rev-vdW-DF2//r2SCAN+rVV10 predicts that the reaction Cl* + SiH4 → H* + SiH3Cl on Cl/Si(100)-(2×1) at one Cl per dimer atom (in-plane cell area 1.18 nm²) (remark: r2SCAN+rVV10 missed its lab check on barriers) has an activation energy from the adsorbed state of 1.50 eV and a TS energy relative to separated reactants of 1.37 eV.

r2SCAN+rVV10 gives the reaction Si-O + NH3 → Si-NH2 + H-O of one molecule with one Si-O bond in amorphous SiO2 of ordinary density, built by bond switching (at one 1.63 Å bond picked for a low transition state, with the attacked Si bonded to 4 O, and the leaving O to 2 Si at an angle of 133° to the bond) (remark: barely checked against measurements; the glass is a bond-switching model; other bonds change too; probably about 0.2 eV too low, to judge by coupled cluster on molecules; includes the molecule's move from another atom, where it may react more easily) an activation energy relative to the molecule's lowest-energy state next to the bond of 1.10 eV.